Computed values

Q: What does HISS give for a B19 MoRh(001) slab (19.1 Å thick film)?
A: The density of states within about 0.2 eV of the Fermi level is 0.659 states/eV per atom.

Task: estimate the HISS result for a V2Ni13(100) slab (P-1, No. 2) (8.5 Å thick film).
Answer: density of states within about 0.2 eV of the Fermi level 0.402 states/eV per atom

Q: What does MS0 give for Ti3WRu2 (P4/mmm, No. 123)?
A: The density of states within about 0.2 eV of the Fermi level is 0.570 states/eV per atom.

Q: What does HSE06 hybrid DFT give for a Hf2ZnIn(110) slab (P4/mmm, No. 123) (8.5 Å thick film)?
A: The density of states within about 0.2 eV of the Fermi level is 0.811 states/eV per atom.

Task: estimate the DFT (PBEsol) result for a VRh3(0001) slab (P63/mmc, No. 194) (12.8 Å thick film).
Answer: density of states within about 0.2 eV of the Fermi level 1.030 states/eV per atom

Task: estimate the HSE06 hybrid DFT result for a MnFe3PtNi3(110) slab (P4mm, No. 99) (3.7 Å thick film).
Answer: density of states within about 0.2 eV of the Fermi level 0.304 states/eV per atom and largest spin moment on one atom 4.347 μB

Task: estimate the DFT (PBEsol) result for a Rh2WO6(001) slab (P42/mnm, No. 136) (4.5 Å thick film).
Answer: density of states within about 0.2 eV of the Fermi level 0.965 states/eV per atom

Task: estimate the DFT-LDA result for a (110) film of Mg4In3Ga2 (about 8 Å thick (on the ordered crystal's own axes), with Al for the outermost In).
Answer: density of states within about 0.2 eV of the Fermi level 0.322 states/eV per atom

Task: estimate the MS-B86bl result for the (10-10) surface of Mg4Au3As (R-3m) (6.7 Å film) (remark: doubtful).
Answer: density of states within about 0.2 eV of the Fermi level 0.273 states/eV per atom

Task: estimate the SOGGA result for a Cu2SnP2(10-11) slab (P-3m1, No. 164) (5.9 Å thick film).
Answer: density of states within about 0.2 eV of the Fermi level 0.547 states/eV per atom

Q: What does r2SCAN+SOC give for CdSn3Te4 (P4/mmm, No. 123) (remark: doubtful: the k-mesh, or the interpolation on it, may be too coarse)?
A: The density of states within about 0.2 eV of the Fermi level is 0.143 states/eV per atom.

Q: What does HSEsol give for a Co2Pt(100) slab (C2/m, No. 12) (3.9 Å thick film)?
A: The density of states within about 0.2 eV of the Fermi level is 0.252 states/eV per atom, the spin polarisation near the Fermi level is -5.46 % and the largest spin moment on one atom is 2.371 μB.

Task: estimate the HSE06 hybrid DFT result for AuNi3Sn3 (Cm, No. 8).
Answer: density of states within about 0.2 eV of the Fermi level 0.325 states/eV per atom

Q: What does rev-vdW-DF2 give for Co3Pt2Al (P4/mmm, No. 123)?
A: The density of states within about 0.2 eV of the Fermi level is 1.223 states/eV per atom, the spin polarisation near the Fermi level is -58.56 % and the largest spin moment on one atom is 1.841 μB.

Q: What does DFT (PBEsol) give for a ZrCoGa(10-10) slab (P-62m, No. 189) (7.9 Å thick film)?
A: The density of states within about 0.2 eV of the Fermi level is 0.951 states/eV per atom.

Task: estimate the r2SCAN meta-GGA result for a Rb2TaCl6(111) slab (Fm-3m, No. 225) (17.2 Å thick film).
Answer: density of states within about 0.2 eV of the Fermi level 1.138 states/eV per atom

Task: estimate the DFT-LDA result for a ZrCoGe(001) slab (Pnma, No. 62) (14.3 Å thick film).
Answer: density of states within about 0.2 eV of the Fermi level 0.897 states/eV per atom

Q: What does r2SCAN+SOC give for a Sr6PtBi2(10-10) slab (P-62m, No. 189) (7.6 Å thick film)?
A: The density of states within about 0.2 eV of the Fermi level is 0.638 states/eV per atom.

Q: What does r2SCAN meta-GGA give for the (110) surface of TiCoAgAl (P4mm) (16.1 Å film)?
A: The density of states within about 0.2 eV of the Fermi level is 0.750 states/eV per atom.

Task: estimate the DFT (PBEsol) result for a Pd3Au3Cu2(100) slab (Immm, No. 71) (7.8 Å thick film).
Answer: density of states within about 0.2 eV of the Fermi level 0.501 states/eV per atom

Task: estimate the r2SCAN+SOC result for MgPd3Cu2 (P-3m1, No. 164).
Answer: density of states within about 0.2 eV of the Fermi level 0.206 states/eV per atom

Task: estimate the HSE06 hybrid DFT result for a ScSeS(100) slab (P21, No. 4) (11.0 Å thick film) (remark: doubtful: the cell's symmetry or starting geometry may have kept it from a lower structure).
Answer: density of states within about 0.2 eV of the Fermi level 0.056 states/eV per atom

Q: What does SOGGA give for Y2Sc2Ge2N (I4/mmm, No. 139)?
A: The density of states within about 0.2 eV of the Fermi level is 0.796 states/eV per atom.

Q: What does r2SCAN meta-GGA give for a MnBiO4(010) slab (Cmmm, No. 65) (10.1 Å thick film)?
A: The density of states within about 0.2 eV of the Fermi level is 0.171 states/eV per atom, the spin polarisation near the Fermi level is 85.47 % and the largest spin moment on one atom is 3.000 μB.

Task: estimate the HSE06 hybrid DFT result for the (110) surface of Fe3Pt2Ni5 (P4/mmm) (5.5 Å film).
Answer: density of states within about 0.2 eV of the Fermi level 0.297 states/eV per atom, spin polarisation near the Fermi level -2.88 % and largest spin moment on one atom 3.415 μB

Task: estimate the rev-vdW-DF2 result for a Ta5Ru(110) slab (P4/mmm, No. 123) (4.5 Å thick film).
Answer: density of states within about 0.2 eV of the Fermi level 1.294 states/eV per atom

Task: estimate the HISS result for the (010) surface of Ta5Mo (Cmmm) (13.8 Å film).
Answer: density of states within about 0.2 eV of the Fermi level 0.987 states/eV per atom

Task: estimate the HSE06 hybrid DFT result for an Ag3Sn(100) slab (I4/mmm, No. 139) (4.2 Å thick film) (remark: doubtful: the k-mesh, or the interpolation on it, may be too coarse).
Answer: density of states within about 0.2 eV of the Fermi level 0.424 states/eV per atom

Q: What does DFT-LDA give for a Zr6C3N2(110) slab (C2/m, No. 12) (14.1 Å thick film)?
A: The density of states within about 0.2 eV of the Fermi level is 0.444 states/eV per atom.

Task: estimate the DFT (PBEsol) result for the (10-10) surface of LaRh2 (P63/mmc) (4.6 Å film).
Answer: density of states within about 0.2 eV of the Fermi level 1.404 states/eV per atom

Q: What does r2SCAN+D3(BJ) give for the (100) surface of Hf5RhSb2 (I4/mcm) (10.9 Å film)?
A: The density of states within about 0.2 eV of the Fermi level is 0.901 states/eV per atom.

Task: estimate the r2SCAN meta-GGA result for a Ba5Sr4Mg(110) slab (P4/mmm, No. 123) (6.1 Å thick film).
Answer: density of states within about 0.2 eV of the Fermi level 1.219 states/eV per atom